Calculated properties

CNbTa (space group P1̄, triclinic); DFT-PBEsol; calculated band gap Eg 0.00 eV
BiGa₄NP₂ (space group Pmm2, orthorhombic); DFT-r2SCAN; lowest q = 0 optical phonon frequency ν_opt (minus sign if imaginary) 45.13 cm-1